DFT results

a-Al2O3 slab with 7.2 surface OH per nm², reaction [C2H3O2]* + Mo(MeCp)(CO)2(NO) → [C2H3O2]Mo(MeCp)(CO)(NO)* + CO (Mo(MeCp)(CO)2(NO) = dicarbonyl(methylcyclopentadienyl)(nitrosyl)molybdenum) at a full inhibitor layer of acetic acid (bound by AcOH + OH* → C2H3O2* + H2O; 5.4 per nm²), less one molecule per cell,, 1.11 nm² supercell, gas pressure 10 Pa / transition-state theory on rev-vdW-DF2//r²SCAN+rVV10 (remark: not checked against measurements; an unconfirmed saddle; one patch of a glass that a learned potential made; the reference layer relaxed to a lower form; the slab has a lower form; with estimated vibrations) / Arrhenius activation energy of the reaction from the adsorbed state (250 °C) 1.85 eV / log10 of the rate constant of the reaction from the adsorbed state in s⁻¹ (250 °C) -4.9 / log10 of the reverse rate constant in s⁻¹ (250 °C) 7.6 / log10 of the reaction probability per collision (250 °C) -16.4
methyl-functionalized amorphous SiO2 (model of SiOCH) with 2.8 Si-CH3/nm² and 1.4 OH/nm², reaction O-H* + Ru(EtCp)(dmpd) → O-Ru(EtCp)* + Hdmpd (Ru(EtCp)(dmpd) = (2,4-dimethylpentadienyl)(ethylcyclopentadienyl)ruthenium) at a full inhibitor layer of (dimethylamino)trimethylsilane (bound by SiMe3(NMe2) + H* → SiC3H9* + C2H7N; 0.7 per nm²), 1.45 nm² supercell, gas pressure 10 Pa / transition-state theory on HSE06-D3(BJ)//r²SCAN+rVV10 (remark: not checked against measurements; from a constrained structure, not a true saddle; one patch of a glass that a learned potential made; the slab may have a lower form; the top may be a constrained point on the way into the layer; with estimated vibrations) / Arrhenius activation energy of the reaction from the adsorbed state (250 °C) 1.81 eV / log10 of the rate constant of the reaction from the adsorbed state in s⁻¹ (250 °C) -3.7 / log10 of the reverse rate constant in s⁻¹ (250 °C) 5.7 / log10 of the reaction probability per collision (250 °C) -16.3
a-TiO2 slab with 4.1 surface OH per nm², reaction C3H9OSi* + H2 → C3H10OSi + H* at a full inhibitor layer of (dimethylamino)trimethylsilane (bound by SiMe3(NMe2) + H* → SiC3H9* + C2H7N; 3.4 per nm²), 1.46 nm² supercell, gas pressure 10 Pa / transition-state theory on r²SCAN+rVV10 (remark: this method missed its lab check on layers' densities and losses; one patch of a glass that a learned potential made) / Arrhenius activation energy of the reaction from the adsorbed state (250 °C) 1.66 eV / log10 of the prefactor of the reaction from the adsorbed state in s⁻¹ (250 °C) 10.9 / log10 of the rate constant of the reaction from the adsorbed state in s⁻¹ (250 °C) -5.2 / Arrhenius activation energy of desorption of the gaseous product (250 °C) 0.52 eV / log10 of the prefactor of desorption of the gaseous product in s⁻¹ (250 °C) 18.0 / log10 of the rate constant of desorption of the gaseous product in s⁻¹ (250 °C) 13.0
clean W(110), reaction MoOF4 → MoF4* + O* at a full inhibitor layer of aniline (bound by aniline → C6H6N* + ½ H2; 2.0 per nm²), 1.48 nm² supercell, gas pressure 10 Pa / transition-state theory on optB88-vdW//r²SCAN+rVV10 (remark: not checked against measurements; with estimated vibrations) / Arrhenius activation energy of the reaction from the adsorbed state (400 °C) 0.16 eV / log10 of the rate constant of the reaction from the adsorbed state in s⁻¹ (400 °C) 12.1 / log10 of the reverse rate constant in s⁻¹ (400 °C) 7.6 / log10 of the reaction probability per collision (400 °C) 0.0
amorphous Si3N4 with 4.3×10¹⁴ cm⁻² NH2 and 4.3×10¹⁴ cm⁻² NH, reaction Ru(tmm)(CO)3 → Ru(tmm)(CO)2* + CO (Ru(tmm)(CO)3 = tricarbonyl(trimethylenemethane)ruthenium) at a full inhibitor layer of benzotriazole (bound by benzotriazole + NH2* → C6H4N3* + NH3; 3.4 per nm²), 1.16 nm² supercell, gas pressure 10 Pa / transition-state theory on optB88-vdW//r²SCAN+rVV10 (remark: not checked against measurements; from a constrained structure, not a true saddle; its edge-sharing tetrahedra may be unusually reactive; one patch of a glass that a learned potential made; the slab has a lower form; with estimated vibrations) / Arrhenius activation energy of the reaction from the adsorbed state (250 °C) 3.57 eV / log10 of the rate constant of the reaction from the adsorbed state in s⁻¹ (250 °C) -20.9 / log10 of the reaction probability per collision (250 °C) -32.0
clean Mo(110), reaction MoOCl4 → MoOCl3* + Cl* at a full inhibitor layer of pyridine (bound by pyridine → C5H4N* + ½ H2; 4.6 per nm²), 1.54 nm² supercell, gas pressure 10 Pa / transition-state theory on optB88-vdW//r²SCAN+rVV10 (remark: not checked against measurements; a higher saddle may lie on the way; each molecule is taken to wait as the bound ion; from a constrained structure, not a true saddle; the adsorbed precursor is ionized, so this holds only at about one per cell; the top may be a constrained point on the way into the layer; with estimated vibrations) / Arrhenius activation energy of the reaction from the adsorbed state (400 °C) 2.35 eV / log10 of the rate constant of the reaction from the adsorbed state in s⁻¹ (400 °C) -5.4 / log10 of the forward rate per site in s⁻¹, ignoring the reverse reaction (400 °C) -5.4
hydroxylated m-ZrO2(-111) with 4.5 × 10¹⁴ bridging OH/cm², reaction C3H9OSi* + H2 → C3H10OSi + H* at a full inhibitor layer of (dimethylamino)trimethylsilane (bound by SiMe3(NMe2) + H* → SiC3H9* + C2H7N; 3.0 per nm²), 1.33 nm² supercell, gas pressure 10 Pa / transition-state theory on rev-vdW-DF2//r²SCAN+rVV10 (remark: r2SCAN+rVV10 missed its lab check on layers' densities and losses; a higher saddle may lie on the way; a lower path may exist) / Arrhenius activation energy of the reaction from the adsorbed state (250 °C) 1.15 eV / log10 of the rate constant of the reaction from the adsorbed state in s⁻¹ (250 °C) -2.4 / log10 of the reverse rate constant in s⁻¹ (250 °C) 11.7 / log10 of the reaction probability per collision (250 °C) -15.6
a-HfO2 slab with 6.7 surface OH per nm², reaction O-H* + Ru(EtCp)2 → O-Ru(EtCp)* + EtCpH (Ru(EtCp)2 = bis(ethylcyclopentadienyl)ruthenium) at a full inhibitor layer of bis(dimethylamino)dimethylsilane (bound by SiMe2(NMe2)2 + H* → SiC4H12N* + C2H7N; 1.7 per nm²), 1.19 nm² supercell, gas pressure 10 Pa / transition-state theory on optB88-vdW//r²SCAN+rVV10 (remark: not checked against measurements; a surface atom is drawn up, over an unknown barrier; an unconfirmed saddle; one patch of a glass that a learned potential made; with estimated vibrations) / Arrhenius activation energy of the reaction from the adsorbed state (250 °C) 3.50 eV / log10 of the rate constant of the reaction from the adsorbed state in s⁻¹ (250 °C) -21.3 / log10 of the reverse rate constant in s⁻¹ (250 °C) 7.6 / log10 of the reaction probability per collision (250 °C) -30.9
clean Ru(0001), reaction [C4H10O3P]* + MoCl5 → Cl* + [C4H10O3P]MoCl4* at a full inhibitor layer of butylphosphonic acid (bound by BuPO3H2 → PC4H10O3* + ½ H2; 5.7 per nm²), less one molecule per cell,, 1.57 nm² supercell, gas pressure 10 Pa / transition-state theory on r²SCAN+rVV10 (remark: not checked against measurements; each molecule is taken to wait as the bound ion; from a constrained structure, not a true saddle; includes a rearrangement of the surface; the adsorbed precursor is ionized, so this holds only at about one per cell; the reference layer relaxed to a lower form; the top may be a constrained point on the way into the layer; with estimated vibrations) / Arrhenius activation energy of the reaction from the adsorbed state (400 °C) 1.07 eV / log10 of the prefactor of the reaction from the adsorbed state in s⁻¹ (400 °C) 12.2 / log10 of the rate constant of the reaction from the adsorbed state in s⁻¹ (400 °C) 4.2
clean TiN(100) surface, reaction [C5H7O2]* + Hf(NMe2)4 → NMe2* + [C5H7O2]Hf(NMe2)3* (Hf(NMe2)4 = tetrakis(dimethylamido)hafnium) at a full inhibitor layer of acetylacetone (enol) (bound by Hacac → C5H7O2* + ½ H2; 3.4 per nm²), less one molecule per cell,, 1.78 nm² supercell, gas pressure 10 Pa / transition-state theory on rev-vdW-DF2//r²SCAN+rVV10 (remark: not checked against measurements; with estimated vibrations) / Arrhenius activation energy of the reaction from the adsorbed state (250 °C) 1.72 eV / log10 of the rate constant of the reaction from the adsorbed state in s⁻¹ (250 °C) -8.7 / log10 of the forward rate per site in s⁻¹, ignoring the reverse reaction (250 °C) -19.8
bare C54-TiSi2(001), reaction HfCp(NMe2)3 → Hf(C5H5)(NMe2)2* + NMe2* (HfCp(NMe2)3 = (cyclopentadienyl)tris(dimethylamido)hafnium), 1.57 nm² cell, gas at 10 Pa / transition-state theory on r²SCAN+rVV10 (remark: this method missed its lab check on sticking probabilities; a higher saddle may lie on the way; other bonds change too; the adsorbed molecule has a nearly broken bond; the slab has a lower form) / Arrhenius activation energy of the reaction from the adsorbed state (250 °C) 0.05 eV / log10 of the prefactor of the reaction from the adsorbed state in s⁻¹ (250 °C) 12.0 / log10 of the rate constant of the reaction from the adsorbed state in s⁻¹ (250 °C) 11.6 / log10 of the forward rate per site in s⁻¹, ignoring the reverse reaction (250 °C) 4.1
clean Cu(111), reaction PhSH → SPh* + H* (by S-H scission; PhSH = benzenethiol), 0.88 nm² supercell, gas pressure 10 Pa / transition-state theory on optB88-vdW//r²SCAN+rVV10 (remark: r2SCAN+rVV10 missed its lab check on sticking probabilities) / Arrhenius activation energy of the reaction from the adsorbed state (250 °C) 0.48 eV / log10 of the rate constant of the reaction from the adsorbed state in s⁻¹ (250 °C) 8.3 / log10 of the reverse rate constant in s⁻¹ (250 °C) 3.4 / log10 of the reaction probability per collision (250 °C) -0.6
Cu2O(100) with 5.6 bridging OH per nm² (a model of copper's native oxide), reaction C4H10O3P* + H2O → BuPO3H2 + OH* at a full inhibitor layer of butylphosphonic acid (bound by BuPO3H2 + OH* → PC4H10O3* + H2O; 5.6 per nm²), 1.43 nm² cell, gas at 10 Pa / transition-state theory on r²SCAN+rVV10 (remark: this method missed its lab check on layers' densities and losses; a higher saddle may lie on the way) / Arrhenius activation energy of the reaction from the adsorbed state (250 °C) 1.19 eV / log10 of the prefactor of the reaction from the adsorbed state in s⁻¹ (250 °C) 9.8 / log10 of the rate constant of the reaction from the adsorbed state in s⁻¹ (250 °C) -1.7 / log10 of the reverse rate constant in s⁻¹ (250 °C) 9.9 / log10 of the reaction probability per collision (250 °C) -14.7
Si(100)-(2×1), with one H on each dimer atom, carrying the product of MoO2Br2 → MoOBr2(H)* + O* (with what it took from the surface in brackets), reaction MoHOBr2* + H2 → MoH2OBr* + HBr, 1.18 nm² supercell, gas pressure 10 Pa / transition-state theory on optB88-vdW//r²SCAN+rVV10 (remark: not checked against measurements) / Arrhenius activation energy of the reaction from the adsorbed state (250 °C) 0.96 eV / log10 of the rate constant of the reaction from the adsorbed state in s⁻¹ (250 °C) 0.4 / log10 of the reverse rate constant in s⁻¹ (250 °C) 9.1 / log10 of the rate constant of desorption of the gaseous product in s⁻¹ (250 °C) 12.6 / log10 of the reaction probability per collision (250 °C) -11.8
OH-terminated disordered RuO2 layer on Ru(0001) at 3.8 OH/nm², modelling native ruthenium oxide, reaction O-[C4H12NSi]* + MoCl5 → O-MoCl4* + [C4H12NSi]Cl* at a full inhibitor layer of bis(dimethylamino)dimethylsilane (bound by SiMe2(NMe2)2 + H* → SiC4H12N* + C2H7N; 1.9 per nm²), less one molecule per cell,, 1.57 nm² supercell, gas pressure 10 Pa / transition-state theory on rev-vdW-DF2//r²SCAN+rVV10 (remark: not checked against measurements; a lower path may exist; from a constrained structure, not a true saddle; its electronic state is in doubt; one patch of a glass that a learned potential made; with estimated vibrations) / Arrhenius activation energy of the reaction from the adsorbed state (400 °C) 5.12 eV / log10 of the rate constant of the reaction from the adsorbed state in s⁻¹ (400 °C) -25.1 / log10 of the reaction probability per collision (400 °C) -24.3
a-Ta2O5 slab with 4.7 surface OH per nm², reaction [C4H9O3P]H* + HfCl4 → [C4H9O3P]HfCl3* + HCl at a full inhibitor layer of butylphosphonic acid (bound by BuPO3H2 + OH* → PC4H10O3* + H2O; 4.7 per nm²), less one molecule per cell,, 1.27 nm² supercell, gas pressure 10 Pa / transition-state theory on rev-vdW-DF2//r²SCAN+rVV10 (remark: not checked against measurements; from a constrained structure, not a true saddle; one patch of a glass that a learned potential made; the products lie above the transition state; the reference layer relaxed to a lower form; the slab has a lower form; with estimated vibrations) / Arrhenius activation energy of the reaction from the adsorbed state (250 °C) 0.49 eV / log10 of the rate constant of the reaction from the adsorbed state in s⁻¹ (250 °C) 8.3 / log10 of the reaction probability per collision (250 °C) 0.0
amorphous WO3 with 4.1 OH per nm² (a model of tungsten's native oxide), reaction O-H* + Ru(cymene)(chd) → O-Ru(chd)(cymene·H)* (Ru(cymene)(chd) = (1,3-cyclohexadiene)(p-cymene)ruthenium), 1.46 nm² cell, gas at 10 Pa / transition-state theory on rev-vdW-DF2//r²SCAN+rVV10 (remark: this method missed its lab check on sticking probabilities; a lower path may exist; an electron probably moves on adsorption; one patch of a glass that a learned potential made; the adsorbed molecule is an ion) / Arrhenius activation energy of the reaction from the adsorbed state (250 °C) 1.71 eV / log10 of the rate constant of the reaction from the adsorbed state in s⁻¹ (250 °C) -3.0 / log10 of the forward rate per site in s⁻¹, ignoring the reverse reaction (250 °C) -8.9
a-MoO3 surface (4.1 OH nm⁻²) representing the native oxide of molybdenum, reaction [C6H6N]* + MoCl5 → Cl* + [C6H6N]MoCl4 at a full inhibitor layer of aniline (bound by aniline + OH* → C6H6N* + H2O; 2.7 per nm²), less one molecule per cell,, 1.46 nm² supercell, gas pressure 10 Pa / transition-state theory on HSE06-D3(BJ)//r²SCAN+rVV10 (remark: not checked against measurements; a structure isn't fully relaxed; an inhibitor lifts off the surface, over an unknown barrier; from a constrained structure, not a true saddle; its electronic state is in doubt; one patch of a glass that a learned potential made; with estimated vibrations) / Arrhenius activation energy of the reaction from the adsorbed state (400 °C) 1.01 eV / log10 of the rate constant of the reaction from the adsorbed state in s⁻¹ (400 °C) 5.7 / log10 of the reaction probability per collision (400 °C) 0.0